Calculated properties

Q: What does PET-OMat-S+D3(BJ) (machine-learned potential) give for the (100) surface of GeSiO4 (P-421m) (4.4 Å film)?
A: The specific surface energy is 0.6 J/m2.

Q: What does rev-vdW-DF2 give for the (0001) surface of ScCd3 (P63/mmc) (4.8 Å film) (remark: doubtful: it includes the strain energy of another functional's geometry)?
A: The specific surface energy is 0.9 J/m2.

Q: What does r2SCAN give for the (110) surface of MnFe2Co (P4mm) (4.0 Å film) (remark: doubtful: it includes the strain energy of another functional's geometry)?
A: The specific surface energy is 2.1 J/m2.

Task: estimate the PET-OMat-S (machine-learned potential) result for the (10-10) actinium nitride surface (P63mc) (slab thickness = 7.3 Å).
Answer: specific surface energy 0.6 J/m2

Q: What does r2SCAN give for the (110) surface of zinc-blende InP (F-43m) (16.9 Å film)?
A: The specific surface energy is 0.7 J/m2.
As measured, the (110) surface of InP (F-43m) has a surface energy of 0.86 J/m² (single crystal, (110) face, indentation bend fracture).

Q: What does PBEsol give for the (11-20) Sn2PbAu2Mg surface (R3m) (slab thickness = 6.9 Å)?
A: The specific surface energy is 0.7 J/m2.

Q: What does LDA (VWN) give for the (110) 3C-silver surface (slab thickness = 17.6 Å) (remark: doubtful: it includes the strain energy of another functional's geometry)?
A: The specific surface energy is 1.3 J/m2.
Experiment gives Ag (Fm-3m) a mean surface energy of 1.14 J/m² (crystal-vapor).

Task: estimate the PW91 result for the (100) RuSrBaO4 surface (I4mm) (slab thickness = 9.7 Å) (remark: doubtful: it includes the strain energy of another functional's geometry).
Answer: specific surface energy 1.0 J/m2

Task: estimate the PET-MAD-S 1.6 (machine-learned potential) result for the (11-20) Zn3SeTe2 surface (P3m1) (slab thickness = 4.2 Å).
Answer: specific surface energy 0.3 J/m2

Q: What does PBEsol give for the (110) rock-salt titanium carbide surface (Fm-3m) (slab thickness = 15.3 Å) (remark: doubtful: it includes the strain energy of another functional's geometry)?
A: The specific surface energy is 3.9 J/m2.
Experimentally, TiC (Fm-3m) has a mean surface energy of 1.19 J/m² (face).

Task: estimate the SevenNet-l3i5 (machine-learned potential) result for the (10-10) hcp palladium surface (P63/mmc) (slab thickness = 14.1 Å).
Answer: specific surface energy 1.0 J/m2
In the lab, Pd (fcc, Fm-3m) shows a mean surface energy of 2.1 J/m².

Task: estimate the PBE result for the (110) SnZrSe4 surface (Imma) (slab thickness = 8.2 Å).
Answer: specific surface energy 0.2 J/m2

Task: estimate the r2SCAN result for the (001) rock-salt magnesium oxide surface (slab thickness = 12.7 Å) (remark: doubtful: it includes the strain energy of another functional's geometry).
Answer: specific surface energy 1.2 J/m2
When the (001) surface of MgO (Fm-3m) is measured, the surface energy is 1.2 J/m² ((001) face, extrapolated to 0 K).

Q: What does r2SCAN give for the (010) surface of CuGaSSe (Cc) (3.9 Å film) (remark: doubtful: it includes the strain energy of another functional's geometry)?
A: The specific surface energy is 0.4 J/m2.

Q: What does r2SCAN+D3(BJ) give for the (11-20) surface of ilmenite CdSnO3 (R-3) (11.0 Å film) (remark: doubtful: it includes the strain energy of another functional's geometry)?
A: The specific surface energy is 1.5 J/m2.

Q: What does PBEsol give for the (11-20) surface of delta-WN (P-6m2) (5.7 Å film) (remark: doubtful: it includes the strain energy of another functional's geometry)?
A: The specific surface energy is 2.4 J/m2.

Task: estimate the SevenNet-0 (machine-learned potential) result for the (110) ordered Sn0.5Si0.5O2 surface (C2221) (slab thickness = 5.3 Å).
Answer: specific surface energy 0.4 J/m2

Task: estimate the r2SCAN result for the (010) surface of Hf2CN (Pmmn) (4.6 Å film) (remark: doubtful: it includes the strain energy of another functional's geometry).
Answer: specific surface energy 2.0 J/m2

Q: What does PBE give for the (111) surface of Cu2O (Pn-3m) (12.4 Å film)?
A: The specific surface energy is 0.7 J/m2.

Q: What does PBE give for the (100) MoGeSi surface (Pmn21) (slab thickness = 8.4 Å) (remark: doubtful: it includes the strain energy of another functional's geometry)?
A: The specific surface energy is 2.0 J/m2.

Task: estimate the r2SCAN result for the (10-10) Nb2TaN3 surface (R32) (slab thickness = 8.9 Å).
Answer: specific surface energy 3.3 J/m2

Q: What does r2SCAN+D4 give for the (110) surface of hieratite (potassium hexafluorosilicate) (slab thickness = 8.6 Å) (remark: doubtful: it includes the strain energy of another functional's geometry)?
A: The specific surface energy is 0.3 J/m2.

Q: What does PET-OMAD-S (machine-learned potential) give for the (001) orthorhombic platinum silicide surface (Pnma) (slab thickness = 11.9 Å)?
A: The specific surface energy is 1.7 J/m2.

Task: estimate the r2SCAN result for the (111) magnesium phosphide surface (Pn-3m) (slab thickness = 13.8 Å).
Answer: specific surface energy 0.5 J/m2

Task: estimate the PBE result for the (100) surface of Zr3Ta2C5 (R-3m) (11.2 Å film).
Answer: specific surface energy 4.0 J/m2

Q: What does SevenNet-0+D3(BJ) (machine-learned potential) give for the (100) boron thiophosphate surface (I-4) (slab thickness = 7.9 Å)?
A: The specific surface energy is 0.6 J/m2.

Task: estimate the r2SCAN+rVV10 result for the (100) surface of stishovite (silica) (slab thickness = 8.4 Å) (remark: doubtful: it includes the strain energy of another functional's geometry).
Answer: specific surface energy 1.7 J/m2
In the lab, SiO2 (amorphous) shows a mean surface energy of 0.27 J/m² (surface enthalpy).

Task: estimate the r2SCAN result for the (11-20) surface of TiNiSi4 (R-3m) (5.5 Å film).
Answer: specific surface energy 1.6 J/m2

Q: What does MACE-MPA-0 (machine-learned potential) give for the (11-20) CuAgI2 surface (P3m1) (slab thickness = 4.3 Å)?
A: The specific surface energy is 0.0 J/m2.

Task: estimate the SevenNet-0 (machine-learned potential) result for the (100) surface of RuO2 (P42/mnm) (8.9 Å film).
Answer: specific surface energy 1.4 J/m2

Q: What does RPBE give for the (10-10) wurtzite indium arsenide surface (slab thickness = 7.4 Å) (remark: doubtful: it includes the strain energy of another functional's geometry)?
A: The specific surface energy is 0.3 J/m2.
In the lab, InAs (F-43m) shows a surface energy of 0.43 J/m² (single crystal, (110) face, indentation).

Task: estimate the PET-OMAD-S (machine-learned potential) result for the (11-20) surface of In2GaAl2As5 (R3m) (4.2 Å film).
Answer: specific surface energy 0.5 J/m2